Relaxed structures from a DFT study of In on Hf's site near the interface of amorphous HfO2 on amorphous InGa3Zn2O8

They can include metastable forms and reference structures, such as a clean host or a free molecule. Learned potentials proposed many of the starting structures, and made any amorphous part.

A periodic cell (Ga30Hf39In11O160Zn20, charge -1), relaxed in r2SCAN:
260
Lattice="11 0 0 0 11 0 0 0 25.96" pbc="T T T"
O 6.221 8.42 0.03
Ga 0.854 4.841 0.182
O 0.683 1.371 0.425
Ga 1.771 9.396 0.524
O 4.191 0.018 0.708
O 4.497 5.715 0.74
O 0.449 8.118 0.877
O 3.392 8.46 0.898
Zn 4.761 1.877 0.973
O 10.258 5.834 0.952
In 9.787 2.449 1.13
O 7.721 9.97 1.296
Zn 7.297 0.857 1.67
O 1.811 5.522 1.674
O 7.167 5.853 1.7
Zn 7.061 7.976 1.767
In 9.802 9.8 1.816
Zn 5.68 4.567 2.033
O 1.072 10.382 1.968
O 6.208 2.623 2.142
Ga 4.474 9.769 2.075
Ga 1.441 1.301 2.156
O 3.177 2.056 2.223
Ga 0.503 6.788 2.273
O 8.989 7.775 2.346
O 0.605 3.048 2.42
In 3.463 6.761 2.437
O 9.364 0.849 2.483
Ga 8.883 5.626 2.52
O 8.918 3.738 2.58
Zn 2.616 3.862 2.711
O 5.213 8.073 2.85
O 5.782 0.053 2.963
O 1.722 7.844 3.174
O 4.235 4.908 3.387
O 3.372 10.153 3.52
Zn 7.533 2.889 3.597
O 10.582 5.825 3.571
Zn 4.085 1.012 3.704
Ga 1.529 9.653 3.736
Ga 0.148 4.093 3.902
O 10.308 9.624 3.991
O 1.183 0.757 4.089
O 8.168 6.04 4.295
In 10.09 0.789 4.499
In 9.046 7.945 4.49
Ga 6.747 10.639 4.45
O 1.885 4.294 4.593
Ga 5.424 7.866 4.706
O 7.08 8.871 4.699
O 8.027 0.946 4.944
O 3.479 6.906 4.893
O 10.241 2.966 5.043
O 6.62 3.537 5.116
Ga 3.468 5.054 5.168
O 3.696 1.967 5.276
Ga 7.211 5.18 5.552
O 1.62 9.319 5.607
O 5.89 6.425 5.723
O 5.867 0.228 5.967
In 1.914 1.247 6.021
Ga 2.755 8.023 6.139
Zn 5.069 2.9 6.174
O 4.572 8.683 6.363
O 9.726 7.896 6.461
O 10.812 0.325 6.564
Zn -0.001 9.32 6.669
Ga 7.447 1.093 6.755
Ga 10.447 3.393 6.808
O 4.079 4.524 6.85
Ga 4.742 10.376 7.111
O 1.062 2.652 7.319
O 10.533 5.141 7.305
O 7.934 5.184 7.279
O 3.037 0.018 7.403
Zn 5.654 7.229 7.415
O 6.312 2.307 7.577
O 9.091 2.311 7.576
Ga 9.118 6.608 7.623
O 2.038 7.42 7.722
O 8.307 10.749 7.788
Ga 9.922 0.626 8.209
O 7.401 7.639 8.239
Zn 0.932 5.872 8.283
O 5.774 10.396 8.621
In 7.692 3.593 8.672
O 0.393 9.809 8.661
Ga 4.208 4.656 8.78
O 4.549 6.647 8.892
Ga 7.445 9.413 8.86
Ga 2.195 10.327 8.897
Zn 1.772 2.652 9.025
Zn 5.463 1.523 9.181
O 3.772 2.858 9.155
O 10.203 6.897 9.214
Ga 2.854 7.381 9.458
O 6.013 4.61 9.591
O 2.371 5.455 9.606
O 3.46 9.17 9.581
O 1.948 0.768 9.97
O 9.912 0.996 10.041
Ga 10.721 8.685 10.016
O 7.179 2.033 10.083
O 8.946 9.322 10.133
In 6.329 6.634 10.19
O 8.868 4.152 10.44
O 6.428 8.826 10.489
O 1.34 7.83 10.606
Ga 9.559 5.863 10.679
Ga 4.868 9.884 10.675
O 4.84 0.707 10.792
O 1.137 3.136 10.764
Ga 8.309 0.919 11.016
Zn 0.493 0.44 11.145
In 3.308 1.994 11.215
O 8.151 6.849 11.188
Ga 1.847 4.799 11.423
Zn 7.213 3.461 11.538
O 3.546 4.022 11.696
O 10.978 5.319 11.69
Ga 7.958 8.794 11.694
O 5.078 6.687 11.867
O 0.086 9.601 11.86
In 10.264 3.142 12.023
O 7.694 10.669 12.213
O 4.524 9.373 12.392
O 8.339 2.097 12.499
Ga 4.736 5.066 12.533
Ga 1.137 8.036 12.498
O 10.961 1.285 12.812
O 2.112 6.317 12.823
O 2.787 0.924 12.919
O 6.245 4.131 12.967
Zn 5.695 8.058 13.197
O 1.278 3.712 13.33
O 10.587 7.403 13.406
O 7.601 8.23 13.387
Zn 10.369 10.406 13.47
Zn 3.46 10.219 13.638
O 9.702 4.196 13.813
Hf 0.247 5.516 13.878
Hf 7.403 0.799 14.088
Hf 1.54 1.925 14.106
O 2.106 8.618 14.056
O 4.309 5.242 14.38
Zn 8.918 7.432 14.552
O 5.711 2.022 14.695
Hf 3.178 6.923 14.715
O 8.923 10.674 14.731
Hf 5.76 4.016 15.043
O 4.916 7.943 14.969
O 0.548 10.829 15.046
O 8.441 2.13 15.335
O 6.124 10.61 15.261
O 1.659 5.667 15.369
O 3 2.419 15.495
O 3.307 10.567 15.529
O 7.35 5.056 15.586
O 10.074 5.946 15.617
O 0.343 2.241 15.733
Hf 9.155 4.067 15.825
Hf 9.931 0.855 16.105
Hf 4.599 0.987 16.118
O 7.946 7.869 16.17
Hf 1.561 9.467 16.155
Hf 6.161 8.862 16.434
O 2.693 7.676 16.599
O 10.988 8.115 16.695
O 5.404 3.94 17.015
Hf 1.818 2.999 17.149
O 10.963 4.133 17.075
Hf 0.691 6.218 17.094
O 5.472 7.186 17.548
O 10.127 10.386 17.488
O 5.956 1.21 17.598
O 8.442 4.28 17.726
Hf 6.854 5.636 17.8
Hf 9.134 8.495 17.75
O 9.511 1.845 17.872
O 3.498 1.885 17.884
O 4.937 9.715 17.912
O 7.496 9.704 17.891
O 2.149 10.101 17.884
O 2.189 4.832 18.009
Hf 3.674 8.084 18.443
O 1.038 1.769 18.527
O 8.229 6.852 18.695
Hf 5.279 2.841 18.801
Hf 10.055 3.657 18.917
O 10.74 5.777 18.907
O 1.644 7.518 18.979
Hf 10.086 0.428 19.242
Hf 6.419 10.946 19.222
Hf 2.691 0.498 19.317
O 6.077 4.774 19.405
O 10.129 8.441 19.545
O 3.828 6.455 19.665
O 6.926 2.099 19.793
Hf 1.781 5.629 19.926
O 4.643 0.927 19.963
O 3.251 9.426 20.083
O 8.379 10.814 20.113
O 0.784 10.796 20.169
O 0.736 3.901 20.304
O 8.866 4.532 20.297
O 9.877 2.086 20.445
O 4.204 3.436 20.434
Hf 9.458 6.506 20.467
Hf 0.956 8.783 20.532
O 6.154 9.749 20.906
O 2.374 1.619 21.098
Hf 4.746 5.325 21.18
Hf 7.601 3.252 21.298
O 0.401 6.777 21.268
O 8.069 7.697 21.334
Hf 0.574 2.28 21.529
O 2.658 5.59 21.742
Hf 8.123 9.643 21.809
Hf 4.376 9.065 21.87
O 10.306 9.471 21.928
Hf 4.21 2.007 22.03
O 6.65 4.913 21.97
O 5.299 7.178 21.987
O 2.27 8.427 22.137
O 6.233 2.155 22.52
O 9.13 5.746 22.534
O 4.237 10.976 22.477
O 8.731 2.777 22.911
O 4.265 4.008 22.892
Hf 7.211 6.697 22.96
O 0.525 3.485 23.11
Hf 1.623 6.754 23.08
O 0.402 0.959 23.21
O 7.11 8.748 23.438
O 8.687 10.736 23.492
Hf 9.696 4.33 23.827
Hf 10.716 10.141 23.766
O 3.168 1.813 23.978
O 0.307 8.166 23.957
O 4.247 8.855 23.975
Hf 7.114 2.223 24.431
O 3.061 6.326 24.427
O 0.284 5.78 24.518
O 5.763 5.984 24.461
In 3.924 10.867 24.572
Hf 1.294 2.153 24.664
O 6.172 0.352 24.774
Hf 4.122 4.465 24.786
O 8.382 6.792 24.787
O 1.718 10.299 24.909
O 8.016 4.028 24.959
Hf 7.498 9.911 25.119
Hf 4.586 7.477 25.339
O 5.436 3.023 25.422
Hf 10.171 7.356 25.4
O 10.666 3.486 25.514
O 2.315 3.82 25.499
O 9.623 9.441 25.505
Zn 7.197 5.539 25.789
O 8.266 1.419 25.932

A periodic cell (Ga30Hf39In11O160Zn20, charge -1), relaxed in HSE06:
260
Lattice="11 0 0 0 11 0 0 0 25.96" pbc="T T T"
O 6.213 8.424 0.032
Ga 0.851 4.85 0.162
O 0.681 1.381 0.434
Ga 1.757 9.399 0.531
O 4.201 0.019 0.698
O 4.486 5.733 0.735
O 10.253 5.848 0.941
O 0.437 8.124 0.881
O 3.382 8.47 0.892
Zn 4.749 1.882 0.977
In 9.794 2.459 1.141
O 7.733 9.975 1.277
Zn 7.302 0.858 1.653
O 1.801 5.522 1.656
O 7.167 5.851 1.7
Zn 7.053 7.977 1.767
In 9.789 9.803 1.825
Zn 5.669 4.58 2.035
O 1.057 10.383 1.975
O 6.198 2.63 2.143
Ga 4.465 9.776 2.071
Ga 1.43 1.298 2.166
O 3.162 2.053 2.228
Ga 0.501 6.784 2.263
O 0.598 3.038 2.434
In 3.453 6.765 2.421
O 8.975 7.78 2.36
O 9.366 0.854 2.487
Ga 8.881 5.638 2.527
O 8.923 3.75 2.58
Zn 2.597 3.864 2.71
O 5.191 8.077 2.85
O 5.778 0.05 2.959
O 1.726 7.84 3.155
O 4.211 4.925 3.377
O 3.358 10.161 3.505
Zn 7.524 2.91 3.585
O 10.584 5.819 3.554
Zn 4.07 1.013 3.706
Ga 1.526 9.646 3.731
Ga 0.135 4.091 3.903
O 10.283 9.626 3.985
O 1.171 0.75 4.105
O 8.183 6.045 4.308
Ga 6.737 10.64 4.445
In 10.083 0.783 4.501
In 9.023 7.96 4.495
O 1.873 4.3 4.59
Ga 5.407 7.865 4.702
O 7.061 8.874 4.683
O 3.475 6.91 4.899
O 8.026 0.926 4.956
O 10.245 2.96 5.049
O 6.617 3.556 5.108
Ga 3.449 5.066 5.159
O 3.691 1.952 5.291
Ga 7.213 5.192 5.558
O 1.599 9.294 5.592
O 5.893 6.436 5.719
O 5.856 0.223 5.961
In 1.906 1.252 6.022
Ga 2.75 8.026 6.138
Zn 5.067 2.911 6.168
O 4.561 8.687 6.354
O 9.71 7.899 6.458
O 10.792 0.322 6.573
Zn 10.994 9.321 6.678
Ga 7.425 1.079 6.752
Ga 10.447 3.394 6.81
O 4.069 4.532 6.837
Ga 4.731 10.375 7.104
O 1.05 2.634 7.325
O 10.537 5.14 7.3
O 7.94 5.184 7.28
O 3.021 0.002 7.391
Zn 5.65 7.236 7.412
O 6.316 2.307 7.573
O 9.089 2.331 7.587
Ga 9.12 6.606 7.62
O 2.046 7.416 7.719
O 8.289 10.76 7.797
Ga 9.893 0.652 8.196
O 7.394 7.641 8.236
Zn 0.927 5.886 8.28
O 5.767 10.389 8.606
In 7.683 3.597 8.675
O 0.413 9.784 8.666
Ga 4.209 4.665 8.767
O 4.544 6.654 8.894
Ga 7.439 9.408 8.855
Ga 2.196 10.33 8.899
Zn 1.782 2.648 9.026
Zn 5.469 1.531 9.185
O 3.773 2.873 9.159
O 10.195 6.887 9.215
Ga 2.85 7.382 9.452
O 6.011 4.631 9.557
O 2.372 5.454 9.601
O 3.45 9.171 9.591
O 1.952 0.77 9.971
O 9.9 0.98 10.029
Ga 10.724 8.677 10.012
O 7.175 2.051 10.096
O 8.947 9.309 10.124
In 6.321 6.635 10.188
O 8.864 4.152 10.443
O 6.424 8.829 10.48
O 1.337 7.814 10.606
Ga 9.553 5.857 10.681
Ga 4.864 9.882 10.673
O 4.825 0.701 10.776
O 1.125 3.142 10.762
Ga 8.309 0.935 11.015
Zn 0.48 0.435 11.127
In 3.31 1.991 11.211
O 8.143 6.847 11.167
Ga 1.844 4.799 11.409
Zn 7.252 3.474 11.567
O 3.532 4.01 11.705
O 10.973 5.316 11.694
Ga 7.954 8.802 11.676
O 5.096 6.66 11.872
O 0.091 9.589 11.851
In 10.289 3.141 12.046
O 7.696 10.681 12.204
O 4.533 9.367 12.387
O 8.373 2.097 12.5
Ga 4.729 5.047 12.537
Ga 1.136 8.022 12.495
O 10.992 1.28 12.809
O 2.11 6.306 12.822
O 2.813 0.937 12.921
O 6.226 4.101 12.977
Zn 5.702 8.05 13.191
O 1.271 3.702 13.341
O 10.597 7.395 13.41
O 7.61 8.235 13.362
Zn 10.398 10.411 13.467
Zn 3.461 10.213 13.627
O 9.707 4.195 13.817
Hf 0.256 5.51 13.878
O 2.113 8.606 14.049
Hf 7.419 0.789 14.094
Hf 1.562 1.919 14.111
O 4.309 5.235 14.381
Zn 8.925 7.449 14.538
O 5.732 2.012 14.719
Hf 3.184 6.918 14.714
O 8.941 10.676 14.724
O 4.926 7.929 14.966
Hf 5.75 4.004 15.056
O 0.557 10.81 15.054
O 8.47 2.12 15.336
O 6.139 10.603 15.266
O 1.665 5.673 15.367
O 3.021 2.416 15.5
O 3.311 10.565 15.521
O 7.342 5.036 15.596
O 10.084 5.932 15.619
O 0.381 2.213 15.746
Hf 9.152 4.067 15.825
Hf 9.948 0.844 16.107
Hf 4.611 0.969 16.125
O 7.963 7.878 16.161
Hf 1.579 9.45 16.157
Hf 6.168 8.845 16.438
O 2.711 7.673 16.596
O 0 8.101 16.706
O 5.413 3.937 17.033
O 10.964 4.113 17.072
Hf 0.686 6.195 17.09
Hf 1.828 2.98 17.153
O 10.116 10.374 17.49
O 5.962 1.197 17.607
O 5.489 7.172 17.552
O 8.45 4.269 17.728
Hf 6.854 5.608 17.815
Hf 9.138 8.482 17.753
O 9.533 1.833 17.874
O 3.507 1.87 17.882
O 4.942 9.699 17.903
O 7.492 9.678 17.9
O 2.168 10.081 17.884
O 2.18 4.822 18.003
Hf 3.68 8.07 18.446
O 1.058 1.745 18.527
O 8.237 6.835 18.693
Hf 5.283 2.819 18.813
Hf 10.063 3.645 18.92
O 10.749 5.759 18.912
O 1.655 7.505 18.984
Hf 10.098 0.419 19.242
Hf 6.424 10.93 19.223
Hf 2.697 0.482 19.317
O 6.095 4.74 19.424
O 10.132 8.42 19.549
O 3.83 6.427 19.655
O 6.925 2.082 19.808
Hf 1.782 5.619 19.922
O 4.646 0.916 19.959
O 3.271 9.409 20.083
O 8.388 10.801 20.106
O 0.797 10.774 20.157
O 0.746 3.885 20.301
O 8.878 4.514 20.304
O 9.908 2.068 20.439
O 4.214 3.424 20.445
Hf 9.459 6.495 20.464
Hf 0.955 8.768 20.532
O 6.165 9.747 20.907
O 2.381 1.601 21.099
Hf 4.735 5.318 21.188
Hf 7.574 3.266 21.299
O 0.404 6.767 21.268
O 8.078 7.691 21.338
Hf 0.587 2.272 21.531
O 2.656 5.59 21.74
Hf 8.133 9.636 21.803
Hf 4.386 9.067 21.874
O 10.318 9.468 21.926
Hf 4.208 2 22.039
O 6.637 4.924 21.979
O 5.292 7.177 21.981
O 2.272 8.421 22.129
O 6.226 2.17 22.532
O 9.12 5.742 22.539
O 4.252 10.976 22.487
O 8.714 2.783 22.901
O 4.253 4.003 22.896
Hf 7.205 6.703 22.958
O 0.521 3.473 23.111
Hf 1.624 6.758 23.075
O 0.403 0.958 23.216
O 7.092 8.755 23.419
O 8.698 10.711 23.491
Hf 9.697 4.319 23.815
Hf 10.725 10.137 23.766
O 3.16 1.798 23.981
O 0.319 8.167 23.961
O 4.237 8.863 23.977
Hf 7.106 2.241 24.441
O 3.06 6.332 24.424
O 0.277 5.782 24.507
O 5.757 5.996 24.464
In 3.922 10.865 24.574
Hf 1.292 2.154 24.671
O 6.197 0.358 24.784
Hf 4.119 4.481 24.782
O 8.374 6.833 24.783
O 8.013 4.052 24.937
O 1.713 10.304 24.922
Hf 7.502 9.895 25.105
Hf 4.58 7.486 25.34
O 5.425 3.037 25.425
Hf 10.172 7.361 25.396
O 10.665 3.491 25.516
O 2.312 3.824 25.486
O 9.629 9.441 25.502
Zn 7.211 5.562 25.783
O 8.27 1.474 25.946

A periodic cell (Ga30Hf39In11O160Zn20, charge +1), relaxed in HSE06:
260
Lattice="11 0 0 0 11 0 0 0 25.96" pbc="T T T"
O 8.32 1.498 0.011
Ga 0.906 4.827 0.113
O 6.166 8.452 0.056
O 4.231 0.051 0.683
O 4.495 5.796 0.759
Ga 1.729 9.351 0.751
O 10.322 5.835 0.864
O 3.356 8.503 0.878
Zn 4.803 1.906 1.009
O 0.291 8.211 0.97
In 9.691 2.547 1.165
O 7.744 9.938 1.287
Zn 7.331 0.828 1.647
O 1.819 5.494 1.634
O 7.183 5.849 1.712
Zn 7.035 7.973 1.789
In 9.76 9.78 1.863
O 1.022 10.482 2.043
O 6.263 2.634 2.146
Zn 5.701 4.586 2.051
Ga 4.481 9.809 2.069
Ga 0.498 6.746 2.244
O 3.196 2.055 2.254
O 0.562 2.851 2.308
Ga 1.532 1.252 2.424
O 8.95 7.737 2.425
O 9.375 0.862 2.489
In 3.478 6.759 2.455
Zn 2.663 3.884 2.647
Ga 8.851 5.681 2.621
O 8.961 3.784 2.665
O 5.17 8.11 2.869
O 5.782 0.055 2.959
O 1.733 7.885 3.045
O 4.238 4.913 3.374
O 3.311 10.222 3.449
O 10.612 5.761 3.514
Zn 7.547 2.86 3.648
Zn 4.139 1.016 3.781
Ga 0.109 4.003 3.816
Ga 1.505 9.631 3.801
O 10.295 9.625 3.987
O 1.184 0.734 4.225
O 8.218 6.048 4.39
In 10.071 0.762 4.549
O 1.863 4.216 4.464
Ga 6.739 10.644 4.454
In 9.018 7.981 4.56
Ga 5.414 7.881 4.72
O 7.065 8.881 4.681
O 8.004 0.953 4.947
O 3.396 6.857 4.876
O 10.264 2.923 5.033
O 6.596 3.567 5.113
Ga 3.405 5.013 5.144
O 3.681 1.986 5.309
Ga 7.191 5.19 5.594
O 1.582 9.221 5.608
O 5.862 6.433 5.709
O 5.826 0.222 5.942
In 1.92 1.29 6.111
Zn 5.056 2.937 6.205
Ga 2.739 7.96 6.165
O 4.538 8.669 6.322
O 9.709 7.918 6.496
O 10.796 0.319 6.601
Ga 7.399 1.079 6.765
Ga 10.422 3.413 6.798
O 4.016 4.533 6.832
Zn 0.018 9.311 6.758
Ga 4.719 10.353 7.101
O 1.031 2.683 7.343
O 7.915 5.187 7.307
O 10.518 5.159 7.273
Zn 5.639 7.21 7.423
O 3.009 10.976 7.397
O 6.298 2.306 7.579
O 9.069 2.34 7.568
Ga 9.102 6.609 7.641
O 2.021 7.4 7.742
O 8.28 10.761 7.78
Ga 9.869 0.669 8.204
O 7.381 7.643 8.222
Zn 0.893 5.873 8.313
O 5.769 10.388 8.579
In 7.665 3.596 8.694
O 0.419 9.776 8.693
Ga 4.173 4.66 8.787
O 4.522 6.645 8.891
Ga 7.428 9.405 8.852
Ga 2.197 10.324 8.93
Zn 1.75 2.664 9.055
O 3.75 2.86 9.148
Zn 5.453 1.517 9.186
O 10.182 6.878 9.229
Ga 2.833 7.372 9.473
O 5.982 4.626 9.56
O 2.354 5.44 9.613
O 3.451 9.158 9.594
O 1.939 0.776 9.978
O 9.884 0.987 10.032
Ga 10.709 8.677 10.034
O 7.156 2.046 10.097
O 8.928 9.311 10.12
In 6.3 6.627 10.194
O 8.843 4.151 10.453
O 6.405 8.824 10.473
O 1.327 7.809 10.617
Ga 9.532 5.855 10.698
Ga 4.847 9.864 10.697
O 4.812 0.681 10.77
O 1.097 3.138 10.784
Ga 8.29 0.93 11.014
Zn 0.466 0.446 11.138
In 3.311 1.982 11.212
O 8.121 6.851 11.168
Ga 1.827 4.79 11.43
Zn 7.236 3.47 11.575
O 3.522 4.001 11.697
O 10.955 5.314 11.704
Ga 7.931 8.803 11.674
O 0.076 9.591 11.846
O 5.068 6.659 11.868
In 10.271 3.135 12.052
O 7.673 10.68 12.2
O 4.509 9.354 12.403
O 8.358 2.091 12.501
Ga 4.712 5.043 12.531
Ga 1.125 8.024 12.501
O 10.989 1.285 12.829
O 2.096 6.308 12.826
O 2.819 0.945 12.931
O 6.212 4.106 12.982
Zn 5.685 8.035 13.191
O 1.27 3.715 13.349
O 10.581 7.4 13.411
O 7.588 8.239 13.363
Zn 10.375 10.404 13.46
Zn 3.442 10.214 13.635
O 9.698 4.19 13.823
Hf 0.24 5.514 13.877
Hf 7.407 0.797 14.082
Hf 1.573 1.936 14.111
O 2.096 8.607 14.058
O 4.288 5.234 14.373
Zn 8.906 7.452 14.523
O 5.727 2.016 14.72
Hf 3.169 6.916 14.709
O 8.914 10.672 14.719
Hf 5.722 4.005 15.048
O 4.914 7.924 14.97
O 0.521 10.777 15.048
O 8.473 2.126 15.325
O 6.112 10.607 15.254
O 1.654 5.673 15.364
O 3.04 2.441 15.508
O 3.277 10.579 15.529
O 7.319 5.042 15.594
O 10.07 5.935 15.62
O 0.427 2.168 15.779
Hf 9.12 4.079 15.812
Hf 9.942 0.84 16.084
Hf 4.606 0.962 16.118
Hf 1.562 9.449 16.149
O 7.941 7.852 16.16
Hf 6.16 8.853 16.407
O 2.696 7.673 16.599
O 10.985 8.099 16.706
O 5.406 3.976 17.038
O 10.955 4.107 17.059
Hf 0.673 6.192 17.07
Hf 1.834 2.978 17.163
O 10.104 10.377 17.48
O 5.977 1.229 17.593
O 5.478 7.209 17.564
O 8.436 4.286 17.734
Hf 9.129 8.481 17.727
Hf 6.842 5.639 17.792
O 9.535 1.84 17.855
O 3.507 1.859 17.884
O 4.927 9.748 17.87
O 7.489 9.69 17.866
O 2.136 10.063 17.904
O 2.174 4.83 18.001
Hf 3.675 8.097 18.428
O 1.06 1.766 18.591
O 8.24 6.849 18.696
Hf 5.301 2.845 18.785
Hf 10.044 3.659 18.892
O 10.751 5.771 18.909
O 1.655 7.522 19
Hf 10.071 0.423 19.213
Hf 6.414 10.927 19.172
Hf 2.712 0.473 19.3
O 6.094 4.778 19.419
O 10.122 8.437 19.539
O 3.832 6.456 19.653
O 6.929 2.118 19.812
Hf 1.785 5.631 19.904
O 4.672 0.93 19.953
O 3.289 9.44 20.08
O 8.367 10.802 20.091
O 0.761 10.814 20.197
O 0.749 3.89 20.278
O 8.895 4.539 20.322
O 9.854 2.082 20.419
O 4.217 3.437 20.415
Hf 9.466 6.511 20.441
Hf 0.941 8.786 20.503
O 6.152 9.692 20.834
O 2.44 1.568 21.096
Hf 4.75 5.325 21.144
Hf 7.612 3.268 21.291
O 0.399 6.787 21.281
Hf 0.615 2.219 21.383
O 8.069 7.666 21.352
O 2.666 5.597 21.729
Hf 8.071 9.619 21.752
Hf 4.383 9.059 21.859
O 10.274 9.401 21.936
Hf 4.287 1.984 21.957
O 6.647 4.926 21.979
O 5.27 7.167 22.023
O 2.282 8.444 22.096
O 4.398 10.969 22.463
O 6.275 2.178 22.561
O 9.116 5.721 22.61
O 8.733 2.777 22.935
O 4.274 3.987 22.872
O 0.555 3.443 23.001
Hf 7.19 6.697 22.956
Hf 1.662 6.788 23.041
O 0.483 0.911 23.116
O 6.991 8.773 23.381
O 8.655 10.709 23.444
Hf 10.63 10.18 23.704
Hf 9.767 4.29 23.791
O 3.273 1.74 23.934
O 4.118 8.924 24.023
O 0.478 8.273 24.071
Hf 1.422 2.234 24.439
Hf 7.184 2.273 24.445
O 3.094 6.322 24.399
O 0.301 5.765 24.458
O 5.795 5.999 24.498
In 4.265 10.941 24.556
Hf 4.203 4.497 24.737
O 6.33 0.371 24.831
O 8.358 6.983 24.805
O 8.159 4.068 25.025
Hf 7.538 9.789 25.089
Hf 4.553 7.495 25.335
O 1.389 10.561 25.277
O 5.489 3.05 25.424
O 2.391 3.821 25.437
Hf 10.209 7.372 25.363
O 9.595 9.437 25.449
O 10.838 3.31 25.537
Zn 7.294 5.603 25.786
O 0.948 0.82 25.865
